DFT results

Crystal & Symmetry & Case & Theory & Result \\
\hline
SrLaCuTe3 & Cmcm & - & HSE06 & electronic permittivity 7.48; refractive index 2.73; birefringence 0.142; reflectance below the gap 0.216; electronic polarisability 30.9 Å³ per formula unit \\
scheelite-type BiLiF$_{4}$ & - & p-type carriers & r2SCAN with spin–orbit coupling & Seebeck coefficient at 600 K (doping 1e+18 per cm³) 757 μV/K; Seebeck coefficient at 600 K (doping 1e+19 per cm³) 559 μV/K; Seebeck coefficient at 600 K (doping 1e+20 per cm³) 361 μV/K; Seebeck coefficient at 600 K (doping 1e+21 per cm³) 166 μV/K \\
Y2MoSiO8 & I-4 & - & r²SCAN & static dielectric constant 15.5 \\
SnCoO$_{3}$ & R3c, #161 & temp. 600 K & r2SCAN+U & lattice thermal conductivity 6.4 W/(m K); isotopically pure lattice thermal conductivity 6.5 W/(m K); lattice thermal conductivity in 100 nm grains 4.4 W/(m K); lattice thermal diffusivity 1.9 mm²/s; isochoric heat capacity 3.42 MJ/(m³ K); heat capacity weighted anharmonic linewidth percent of frequency 3.6 \\
ordered Sr$_{0.5}$Ca$_{0.5}$S$_{3}$ & C2, #5 & conduction-band electrons & HSE06 with spin–orbit coupling & highest power factor over relaxation time (300 K) 8.5 ×10¹⁰ W/(m K² s); highest power factor over relaxation time (600 K) 26 ×10¹⁰ W/(m K² s); highest power factor over relaxation time (900 K) 39 ×10¹⁰ W/(m K² s) \\
LaMo(PO4)2 & P-3m1 & - & HSE06 & electronic permittivity 3.17; refractive index 1.78; birefringence 0.031; reflectance below the gap 0.079; electronic polarisability 16.2 Å³ per formula unit \\
TiSnP$_{2}$O$_{8}$ & P2$_{1}$/m, #11 & - & r²SCAN & mean phonon frequency (Ti) 329 cm-1; mean phonon frequency (Sn) 116 cm-1; mean phonon frequency (P) 628 cm-1; mean phonon frequency (O) 505 cm-1 \\
Zr$_{3}$FeF$_{15}$ & R$\bar{3}$c, #167 & temp. 300 K & r2SCAN+U & cubic forces at classical thermal displacements percent of harmonic 16; four phonon percent of heat carrying phonons scattering 11; tunnelling percent of conductivity 27 \\
ZnCd$_{2}$Te$_{2}$Se & Cmc2$_{1}$, #36 & conduction-band electrons & HSE06 with spin–orbit coupling & Seebeck coefficient at 300 K (doping 1e+18 per cm³) -216 μV/K; Seebeck coefficient at 300 K (doping 1e+19 per cm³) -72 μV/K \\
PtAgSr$_{2}$O$_{6}$ & P2$_{1}$/c, #14 & temp. 300 K & r²SCAN & cubic forces at classical thermal displacements percent of harmonic 20; four phonon percent of heat carrying phonons scattering 9; tunnelling percent of conductivity 16 \\
SiTeS & P2$_{1}$/c, #14 & temp. 300 K & r2SCAN+rVV10 & cubic forces at classical thermal displacements percent of harmonic 17; four phonon percent of heat carrying phonons scattering 16; tunnelling percent of conductivity 3 \\
NbNaSe$_{2}$ & P6$_{3}$/mmc, #194 & p-type carriers & HSE06 with spin–orbit coupling & Seebeck coefficient at 300 K (doping 1e+18 per cm³) 473 μV/K; Seebeck coefficient at 300 K (doping 1e+19 per cm³) 283 μV/K; Seebeck coefficient at 300 K (doping 1e+20 per cm³) 138 μV/K; Seebeck coefficient at 300 K (doping 1e+21 per cm³) 39 μV/K \\